HfZrTa<sub>2</sub>Si<sub>2</sub> (Fmm2); DFT-LDA; electronic DOS in a window of about ±0.2 eV centered on the Fermi energy 0.519 states/eV per atom
Al2In2PAsSb2 (Fmm2); r2SCAN meta-GGA; hole eff. mass (directional harmonic avg.) 0.148 m_e; highest Γ-point phonon frequency of the simulation cell 360.6 1/cm; ΔE<sub>mix</sub> vs. I-42m In<sub>4</sub>PAsSb<sub>2</sub> and I-42m Al<sub>4</sub>PAsSb<sub>2</sub> 10.77 meV per atom